Computed values

1T-PtSe2 (space group P-3m1), +2.4% biaxial strain in the (0001) plane
functional: PBE+D3(BJ)
lowest zone-center optical phonon frequency (negative if imaginary): 151.4 cm^-1

germanium selenide, 2D sheet
functional: PBEsol
lowest zone-center optical phonon frequency (negative if imaginary): 70.45 cm^-1